First-principles data

* K2NiF4-type SnBa₂O₄: SCAN mean electron mass 0.39 m_e
* SnAl₂GeSb₂Te₈ in Pm: r²SCAN+rVV10 energy of formation -0.23 eV/atom
* ULi₂Te₃ in C2/m: DFT-PBEsol largest spin moment on one atom 2.030 μB
* Cs₂TeO₄ in I4/mmm: DFT-HSE06 mean electron mass 0.76 m_e
* InSc₃O₆ in R3: DFT-r2SCAN volume 12.1 Å³/atom
* Ru₃Nb₂ in I4/mmm: rMS-RPBEl density of states within about 0.2 eV of the Fermi level 0.658 states/eV per atom
* ReCoAs₂ in P6₃/mmc: WC (remark: doubtful: it includes the strain energy of another functional's geometry) energy of formation 0.00 eV/atom
* Sc2AlB2N5 in R3m, at 1.5 GPa: DFT-r2SCAN lattice constant a 2.795 Å, lattice constant c 49.08 Å, density 3.129 g/cm³, mean distance to the nearest neighbour 1.851 Å, mean distance from the Al site to its 3 nearest neighbours 1.901 Å
* Nb3Co2Al3 in P-62m: DFT-PBEsol transverse speed of sound in a polycrystal 3.421 km/s, elastic Debye temperature 461.1 K
* VTaTi₂N₂ in P4mm, -1.5% equibiaxial strain in (100), other strain components zero: DFT-PBEsol reflectance at 589 nm 55.21 %, refractive index at 589 nm 2.808, extinction coefficient at 589 nm 3.252, refractive index at 193 nm 1.625, extinction coefficient at 193 nm 2.371
* monoclinic ferrocene (C₁₀H₁₀Fe), at a pressure of 1 GPa: HSEsol theoretical smallest direct gap 4.855 eV
* Al₂PbO₄ in P2₁/m: SevenNet-l3i5+D3(BJ) (machine-learned potential) energy of formation -2.49 eV/atom